Computed values

amorphous oxide of In and Zn in the atomic ratio 1:1, In atom (neighbours O at 2.07, 2.11, 2.12, 2.18 and 2.52 Å; nearest metal In at 3.10 Å; 2.43 Å from the defect) at an O vacancy (charge +1; the missing O was bonded to 4 In; nearest metals In at 2.1 Å, In at 2.3 Å, In at 2.4 Å, In at 2.4 Å and Zn at 3.3 Å) by HSE06 on r2SCAN geometries (remark: not checked against measurements; a learned potential made the glass; it may ionize in a larger cell; this method's Ga and In couplings were 30 to 70% too small in two measured radicals; the isotropic part lacks core polarization; this form is never the stable one in HSE06) -> isotropic hyperfine constant A_iso of ¹¹⁵In 255 MHz, principal ¹¹⁵In hyperfine coupling constant of least magnitude 250 MHz, A_mid(¹¹⁵In) (hyperfine principal value of intermediate magnitude) 250 MHz, largest-magnitude eigenvalue of the In-115 hyperfine matrix 264 MHz
amorphous In-Ga-Zn oxide (In:Ga:Zn = 5:1:6), In atom (neighbours O at 2.14, 2.14, 2.16, 2.25 and 2.31 Å; nearest metal In at 3.29 Å; 4.64 Å from the defect) at an O vacancy (charge +1; the missing O was bonded to 1 In, 1 Ga and 2 Zn; nearest metals Ga at 1.6 Å, In at 2.1 Å, Zn at 2.2 Å, Zn at 2.9 Å and Zn at 2.9 Å) by LAK on r2SCAN geometries (remark: not checked against measurements; a learned potential made the glass; it may ionize in a larger cell; the isotropic part lacks core polarization; this form is never the stable one in HSE06) -> isotropic hyperfine constant A_iso of ¹¹⁵In 28.9 MHz, principal ¹¹⁵In hyperfine coupling constant of least magnitude 27.9 MHz, A_mid(¹¹⁵In) (hyperfine principal value of intermediate magnitude) 28.2 MHz, largest-magnitude eigenvalue of the In-115 hyperfine matrix 30.7 MHz
amorphous oxide of In and Ga in the atomic ratio 2:1, In atom (neighbours O at 2.06, 2.09, 2.17, 2.17 and 2.46 Å; nearest metal Ga at 3.11 Å; 3.68 Å from the defect) at an O vacancy holding one H (charge 0; as H on metal; the missing O was bonded to 2 In and 1 Ga; nearest metals In at 1.9 Å, In at 2.0 Å, Ga at 2.7 Å, In at 3.4 Å and In at 3.6 Å) by DFT (r2SCAN) (remark: not checked against measurements; a learned potential made the glass; it may ionize in a larger cell; this method's Ga and In couplings were 30 to 70% too small in two measured radicals; the isotropic part lacks core polarization; this form is never the stable one in HSE06) -> isotropic hyperfine constant A_iso of ¹¹⁵In 216 MHz, principal ¹¹⁵In hyperfine coupling constant of least magnitude 191 MHz, A_mid(¹¹⁵In) (hyperfine principal value of intermediate magnitude) 197 MHz, largest-magnitude eigenvalue of the In-115 hyperfine matrix 260 MHz
amorphous In-Zn oxide (In:Zn = 1:2), In atom (neighbours O at 2.06, 2.13, 2.14, 2.19 and 2.20 Å; nearest metal Zn at 2.92 Å; 3.22 Å from the defect) at an O vacancy (charge +1; the missing O was bonded to 1 In and 3 Zn; nearest metals Zn at 1.7 Å, In at 1.8 Å, Zn at 2.2 Å, Zn at 2.7 Å and In at 3.2 Å) by HSE06 on r2SCAN geometries (remark: not checked against measurements; a learned potential made the glass; it may ionize in a larger cell; this method's Ga and In couplings were 30 to 70% too small in two measured radicals; the isotropic part lacks core polarization; this form is never the stable one in HSE06) -> isotropic hyperfine constant A_iso of ¹¹⁵In 176 MHz, principal ¹¹⁵In hyperfine coupling constant of least magnitude 172 MHz, A_mid(¹¹⁵In) (hyperfine principal value of intermediate magnitude) 173 MHz, largest-magnitude eigenvalue of the In-115 hyperfine matrix 184 MHz
amorphous In-Ga-Zn oxide (In:Ga:Zn = 2:1:3), In atom (neighbours O at 2.05, 2.13, 2.20 and 2.20 Å; nearest metal Zn at 3.18 Å; 3.45 Å from the defect) with the most spin in its sphere at an O vacancy holding one H (charge 0; as H on metal; the missing O was bonded to 2 In and 1 Zn; nearest metals Zn at 1.8 Å, In at 2.1 Å, In at 2.3 Å, In at 3.4 Å and Zn at 3.4 Å) by LAK on r2SCAN geometries (remark: not checked against measurements; a learned potential made the glass; it may ionize in a larger cell; the isotropic part lacks core polarization; this form is never the stable one in HSE06) -> isotropic hyperfine constant A_iso of ¹¹⁵In 1651 MHz, principal ¹¹⁵In hyperfine coupling constant of least magnitude 1589 MHz, A_mid(¹¹⁵In) (hyperfine principal value of intermediate magnitude) 1590 MHz, largest-magnitude eigenvalue of the In-115 hyperfine matrix 1774 MHz
amorphous InGaZnO4 of low density (5.24 g/cm³), In atom (neighbours O at 2.02, 2.11, 2.14, 2.24 and 2.26 Å; nearest metal Zn at 3.11 Å; 3.12 Å from the defect) at an O vacancy holding two H (charge +1; as two H on metals; the missing O was bonded to 2 Ga and 2 Zn; nearest metals Ga at 1.8 Å, Zn at 2.1 Å, Ga at 2.7 Å, Zn at 3.0 Å and Zn at 3.6 Å) by LAK on r2SCAN geometries (remark: a learned potential made the glass; the structure isn't a minimum in HSE06; the isotropic part lacks core polarization; this form is never the stable one in HSE06) -> isotropic hyperfine constant A_iso of ¹¹⁵In -41.9 MHz, principal ¹¹⁵In hyperfine coupling constant of least magnitude -40.7 MHz, A_mid(¹¹⁵In) (hyperfine principal value of intermediate magnitude) -41.7 MHz, largest-magnitude eigenvalue of the In-115 hyperfine matrix -43.2 MHz
non-crystalline In–Ga–Zn oxide with [In]:[Ga]:[Zn] = 3:1:1, In atom (neighbours O at 2.07, 2.07, 2.16, 2.19 and 2.37 Å; nearest metal In at 3.32 Å; 2.62 Å from the defect) at an O vacancy (charge +1; the missing O was bonded to 4 In; nearest metals In at 2.1 Å, In at 2.2 Å, In at 2.6 Å, In at 2.6 Å and In at 3.7 Å) by HSE06 on r2SCAN geometries (remark: not checked against measurements; a learned potential made the glass; the structure isn't a minimum in HSE06; it may ionize in a larger cell; this method's Ga and In couplings were 30 to 70% too small in two measured radicals; the isotropic part lacks core polarization; this form is never the stable one in HSE06) -> isotropic hyperfine constant A_iso of ¹¹⁵In 138 MHz, principal ¹¹⁵In hyperfine coupling constant of least magnitude 135 MHz, A_mid(¹¹⁵In) (hyperfine principal value of intermediate magnitude) 136 MHz, largest-magnitude eigenvalue of the In-115 hyperfine matrix 143 MHz
amorphous In-Zn oxide (In:Zn = 1:3), In atom (neighbours O at 2.05, 2.09, 2.13, 2.31 and 2.45 Å; nearest metal Zn at 2.96 Å; 5.03 Å from the defect) at an O vacancy (charge +1; the missing O was bonded to 2 In and 2 Zn; nearest metals In at 1.8 Å, Zn at 2.3 Å, In at 2.6 Å, Zn at 3.2 Å and Zn at 3.3 Å) by DFT (r2SCAN) (remark: not checked against measurements; a learned potential made the glass; it may ionize in a larger cell; this method's Ga and In couplings were 30 to 70% too small in two measured radicals; the isotropic part lacks core polarization; this form is never the stable one in HSE06) -> isotropic hyperfine constant A_iso of ¹¹⁵In 77.1 MHz, principal ¹¹⁵In hyperfine coupling constant of least magnitude 75.6 MHz, A_mid(¹¹⁵In) (hyperfine principal value of intermediate magnitude) 76.0 MHz, largest-magnitude eigenvalue of the In-115 hyperfine matrix 79.7 MHz
non-crystalline In–Ga–Zn oxide with [In]:[Ga]:[Zn] = 1:2:1, In atom (neighbours O at 2.07, 2.10, 2.19, 2.20 and 2.28 Å; nearest metal Ga at 2.96 Å; 4.21 Å from the defect) at an O vacancy (charge +1; the missing O was bonded to 2 Ga and 1 Zn; nearest metals Ga at 1.9 Å, Zn at 1.9 Å, Ga at 1.9 Å, Ga at 3.1 Å and Ga at 3.3 Å) by LAK on r2SCAN geometries (remark: not checked against measurements; a learned potential made the glass; the structure isn't a minimum in HSE06; the isotropic part lacks core polarization; this form is never the stable one in HSE06) -> isotropic hyperfine constant A_iso of ¹¹⁵In 15.6 MHz, principal ¹¹⁵In hyperfine coupling constant of least magnitude 15.2 MHz, A_mid(¹¹⁵In) (hyperfine principal value of intermediate magnitude) 15.5 MHz, largest-magnitude eigenvalue of the In-115 hyperfine matrix 16.2 MHz
amorphous In-Ga-Zn oxide (In:Ga:Zn = 1:3:2), In atom (neighbours O at 2.09, 2.10, 2.12, 2.20 and 2.33 Å; nearest metal Zn at 2.90 Å; 4.74 Å from the defect) at an O vacancy (charge +1; the missing O was bonded to 2 Ga and 1 Zn; nearest metals Ga at 1.6 Å, Zn at 1.9 Å, Ga at 2.5 Å, Ga at 3.0 Å and In at 3.5 Å) by HSE06 on r2SCAN geometries (remark: not checked against measurements; a learned potential made the glass; it may ionize in a larger cell; this method's Ga and In couplings were 30 to 70% too small in two measured radicals; the isotropic part lacks core polarization; this form is never the stable one in HSE06) -> isotropic hyperfine constant A_iso of ¹¹⁵In 338 MHz, principal ¹¹⁵In hyperfine coupling constant of least magnitude 332 MHz, A_mid(¹¹⁵In) (hyperfine principal value of intermediate magnitude) 333 MHz, largest-magnitude eigenvalue of the In-115 hyperfine matrix 348 MHz
amorphous In-Ga-Zn oxide (In:Ga:Zn = 1:1:2), In atom (neighbours O at 2.13, 2.13, 2.16, 2.17 and 2.21 Å; nearest metal Zn at 2.95 Å; 6.56 Å from the defect) at an O vacancy holding one H (charge 0; as H on metal; the missing O was bonded to 1 In and 2 Zn; nearest metals Zn at 1.8 Å, Zn at 2.2 Å, Zn at 2.8 Å, In at 3.0 Å and Zn at 3.3 Å) by HSE06 on r2SCAN geometries (remark: not checked against measurements; a learned potential made the glass; it may ionize in a larger cell; this method's Ga and In couplings were 30 to 70% too small in two measured radicals; the isotropic part lacks core polarization; this form is never the stable one in HSE06) -> isotropic hyperfine constant A_iso of ¹¹⁵In 130 MHz, principal ¹¹⁵In hyperfine coupling constant of least magnitude 129 MHz, A_mid(¹¹⁵In) (hyperfine principal value of intermediate magnitude) 130 MHz, largest-magnitude eigenvalue of the In-115 hyperfine matrix 132 MHz
amorphous oxide of In and Ga in the atomic ratio 1:1, In atom (neighbours O at 2.08, 2.16, 2.21, 2.21, 2.26 and 2.32 Å; nearest metal Ga at 3.14 Å; 4.16 Å from the defect) at an O vacancy (charge +1; the missing O was bonded to 2 In and 1 Ga; nearest metals In at 2.1 Å, In at 2.3 Å, Ga at 3.3 Å, In at 3.4 Å and In at 3.6 Å) by HSE06 on r2SCAN geometries (remark: not checked against measurements; a learned potential made the glass; it may ionize in a larger cell; this method's Ga and In couplings were 30 to 70% too small in two measured radicals; the isotropic part lacks core polarization; this form is never the stable one in HSE06) -> isotropic hyperfine constant A_iso of ¹¹⁵In 156 MHz, principal ¹¹⁵In hyperfine coupling constant of least magnitude 154 MHz, A_mid(¹¹⁵In) (hyperfine principal value of intermediate magnitude) 155 MHz, largest-magnitude eigenvalue of the In-115 hyperfine matrix 159 MHz